First-principles data

In2Ga3As3S3 (space group Pmm2), calculated at 300 K / r2SCAN+rVV10 / lattice thermal conductivity: 4.9 W/(m K) / isotopically pure lattice thermal conductivity: 4.9 W/(m K) / lattice thermal conductivity in 100 nm grains: 3.1 W/(m K) / lattice thermal diffusivity: 3.1 mm²/s / isochoric heat capacity: 1.56 MJ/(m³ K) / heat capacity weighted anharmonic linewidth percent of frequency: 1.9
Ag2In2SiS6 (space group Cc) / r2SCAN with spin–orbit coupling / undoped Seebeck coefficient with scattering by density of states (900 K): -802 μV/K
Li2BeF4 (space group R-3) / DFT-r2SCAN / strongest infrared line: 780 cm-1 / strongest infrared line's intensity: 721 km/mol / total infrared intensity: 2426 km/mol / highest polar longitudinal frequency: 920 cm-1
Sr2P2TeO9 (space group P-1), at 600 K / DFT-r2SCAN / frequency below which heat is carried in 100 nm grains (50%): 49 cm-1 / frequency below which heat is carried in 100 nm grains (90%): 314 cm-1
ZnSnAs2 (space group R3m), conduction electrons / HSE06 with spin–orbit coupling / highest power factor over relaxation time (300 K): 8.4 ×10¹⁰ W/(m K² s) / highest power factor over relaxation time (600 K): 26 ×10¹⁰ W/(m K² s) / highest power factor over relaxation time (900 K): 49 ×10¹⁰ W/(m K² s)
BaPdSi3 (space group I4mm) / DFT-r2SCAN / plasma energy (a): 5.6 eV / plasma energy (c): 3.6 eV
AuAsSe (space group Pca21) / r2SCAN and r2SCAN+rVV10 / static dielectric constant: 17.8
Ge2SbS3 (space group P21/m), calculated at 300 K / r2SCAN+rVV10 / frequency below which heat is carried in 100 nm grains (50%): 60 cm-1 / frequency below which heat is carried in 100 nm grains (90%): 130 cm-1
Ag3AuTe2 (space group I4132) / DFT-r2SCAN / isochoric specific heat at 298 K: 0.190 J/(g K)
ordered AuSe0.5S0.5 (space group Cm) / HSE06 with spin–orbit coupling / undoped conductivity over relaxation time (best conducting, 300 K): 9.4e-05 ×10¹⁸ per Ω m s / undoped conductivity over relaxation time (best conducting, 600 K): 0.056 ×10¹⁸ per Ω m s / undoped conductivity over relaxation time (best conducting, 900 K): 0.61 ×10¹⁸ per Ω m s / undoped conductivity over relaxation time (second, 300 K): 7.1e-05 ×10¹⁸ per Ω m s / undoped conductivity over relaxation time (second, 600 K): 0.046 ×10¹⁸ per Ω m s / undoped conductivity over relaxation time (second, 900 K): 0.52 ×10¹⁸ per Ω m s
C15 CaPt2 (space group Fd-3m) / PBEsol with spin–orbit coupling / phonon-limited resistivity at 300 K: 32.0 μΩ cm
CdS (space group R3m), electrons / HSE06 with spin–orbit coupling / Seebeck coefficient at 600 K (doping 1e+18 per cm³): -362 μV/K / Seebeck coefficient at 600 K (doping 1e+19 per cm³): -177 μV/K / Seebeck coefficient at 600 K (doping 1e+20 per cm³): -56 μV/K
Li2HgPb5 (space group Cmcm) / DFT-r2SCAN / volume: 26.4 Å³ per atom
pyrophanite (MnTiO3) (space group R-3), at 300 K / r2SCAN+U / lattice thermal conductivity (a): 8.8 W/(m K) / lattice thermal conductivity (b): 8.8 W/(m K) / lattice thermal conductivity (c): 7.5 W/(m K)
Ag2GeTe2S (space group Cmc21) / r2SCAN with spin–orbit coupling (remark: The undoped crystal's own electrons and holes change the coefficient by 10 μV/K or more up to 10¹⁸ per cm³ at 300 K, up to 10¹⁹ at 600 K and up to 10²⁰ at 900 K, and the second set's often at heavier doping and lower temperature too. Those values, of which some even have their sign reversed, hang on the gap, and on giving electrons and holes the same relaxation time. r2SCAN usually makes a gap too narrow. HSE06 gives these bands a gap of 0.62 eV) / undoped Seebeck coefficient (c, 300 K): -340 μV/K / undoped Seebeck coefficient (c, 600 K): -197 μV/K / undoped Seebeck coefficient (c, 900 K): -120 μV/K
CaMgIn4S8 (space group R3m) / DFT-r2SCAN / rms displacement along one axis at 298 K (Ca): 0.127 Å / rms displacement along one axis at 298 K (Mg): 0.132 Å / rms displacement along one axis at 298 K (In): 0.120 Å / rms displacement along one axis at 298 K (S): 0.115 Å
MgAl2Te2Se2 (space group P1), calculated at 300 K / r2SCAN+rVV10 / lattice thermal conductivity (a): 5.4 W/(m K) / lattice thermal conductivity (b): 5.7 W/(m K) / lattice thermal conductivity (c): 7.4 W/(m K)
Sr2V3O9 (space group Cc) / r2SCAN+U / vibrational free energy (50 K): 69 meV/atom / vibrational free energy (100 K): 67 meV/atom / vibrational free energy (200 K): 57 meV/atom / vibrational free energy (298 K): 38 meV/atom / vibrational free energy (600 K): -53 meV/atom / vibrational free energy (1000 K): -229 meV/atom
CuPt-ordered In0.5Ga0.5As (space group R3m), calculated at 600 K / r2SCAN+rVV10 / median free path (heat carriers): 65 nm / median speed (heat carriers): 2.3 km/s / median lifetime (heat carriers): 32 ps
CuCoGaF6 (space group P-31c) / r2SCAN+U (remark: without LO-TO splitting) / highest zone-center phonon: 498 cm⁻¹
Ca2YNbO6 (space group P21/c), conduction electrons / HSE06 with spin–orbit coupling / Seebeck coefficient at 900 K (doping 1e+18 per cm³): -763 μV/K / Seebeck coefficient at 900 K (doping 1e+19 per cm³): -565 μV/K / Seebeck coefficient at 900 K (doping 1e+20 per cm³): -370 μV/K / Seebeck coefficient at 900 K (doping 1e+21 per cm³): -190 μV/K
YSb3O9 (space group P21/m) / DFT-r2SCAN / isochoric specific heat at 298 K: 0.397 J/(g K)
AgInSeS (space group I212121) / DFT-HSE06 / electronic permittivity: 6.56 / refractive index: 2.56 / birefringence: 0.017 / reflectance below the gap: 0.192 / electronic polarisability: 16.0 Å³ per formula unit
LaCo3O6 (space group C2/m), calculated at 300 K / r2SCAN+U / cubic forces at classical thermal displacements percent of harmonic: 13 / four phonon percent of heat carrying phonons scattering: 3 / tunnelling percent of conductivity: 1